compound; space group; system; theory; shortest interatomic distance to Ar at the core [Å]; Loewdin partial charge of the argon atom at the dislocation core [e]; Hirshfeld moment on the Ar atom at the dislocation core [μ_B]; distance of the lowest-energy site from the dislocation core centre [Å]; excess Voronoi volume of its most stable site in the clean dislocation core [%]
cobalt; P6_3/mmc; Ar at an Co lattice site, (0001)⟨11-20⟩ edge dislocation,, b = 1/3⟨11-20⟩, line direction ⟨1-100⟩, slip plane (0001), one defect per 8.7 Å of dislocation line; RPBE; 2.51; 0.22; 0.03; 3.2; 6.3